{"formula": "Hg-doped GaN", "xc": "VASP (PBE+U)", "barrier to hole capture [eV]": 0.427}